formula & space group & method & remark & result \\
\hline
Nb₄V₂C₃ & C2/m & MACE-MPA-0 (machine-learned potential) & doubtful: the cell is unstable against strain in DFT & polycrystalline shear modulus in the Voigt-Reuss-Hill approximation 77.33 GPa; Hill-averaged Young's modulus 208.1 GPa; Poisson's ratio (Voigt–Reuss–Hill average) 0.345; polycrystalline longitudinal elastic wave velocity vl 6.768 km/s; transverse sound velocity vt of the polycrystalline aggregate 3.289 km/s; θD from the mean sound velocity 466.1 K \\
Ru₃IrO₈ & P2/m & GFN1-xTB (tight binding) & - & polycrystalline shear modulus in the Voigt-Reuss-Hill approximation 70.40 GPa; Hill-averaged Young's modulus 185.7 GPa \\